First-principles data

crystal; space group; theory; c33 [GPa]; c44 [GPa]; polycrystalline Poisson's ratio ν (Hill average); speed of sound (longitudinal, polycrystalline) [km/s]; transverse acoustic velocity v_T in polycrystalline form [km/s]; elastic Debye temperature θ_D [K]
CaLaPd2As2; P-3m1; HSE06 hybrid DFT; 105.9; 33.15; 0.315; 4.368; 2.271; 270.7
ThOsH6; R-3m; PBEsol0; 169.1; 58.09; 0.249; 4.447; 2.571; 419.3